- FeGaO3 (Pna2_1, No. 33): r²SCAN+U ρ 5.99 g/cm^3 [observed: FeGaO3 (phase not stated): density = 5.53 g/cm³ (Ga(2-x)Fe(x)O3 with x about 1, orthorhombic)]
- HgTa2O6 (R32, No. 155): r²SCAN ρ 9.28 g/cm^3, cohesive energy 6.18 eV/atom
- RbLa2AsS2 (P-3m1, No. 164): r²SCAN+rVV10 cell volume per atom 30.1 Å³ per atom
- CsTiCl4 (Cmcm, No. 63): r²SCAN+U+rVV10 net magnetic moment μ 0.00 μB per atom
- SrPbCu2O4 (Imm2, No. 44): r²SCAN ρ 7.46 g/cm^3, formation energy with respect to competing phases 81 meV/atom, cohesive energy 4.36 eV/atom
- MgNi3 (I4/mmm, No. 139): r²SCAN cell volume per atom 11.8 Å³ per atom
- BaPdS6 (P42/m): HSE06 computed electronic band gap 1.56 eV
- LaThI6 (I4/m, No. 87): r²SCAN+rVV10 cell volume per atom 42.9 Å³ per atom